Compound, System, Functional, Remark, Energy of the initial state relative to the neutral site alone and NH3 in the gas [eV], Energy of the final state relative to the neutral site alone and NH3 in the gas [eV]
"near-interfacial V_O in model 2 of an amorphous SiO2/InGaZnO4 bilayer, both layers amorphous", "1.8 Å into the amorphous SiO2 from interface 1, total charge 0, reaction: Si-Si + NH3 → Si-NH2 + H-Si", RPBE, one path at one site in one model; may include a change elsewhere in the stack; not checked against measurements, 0.68, -0.52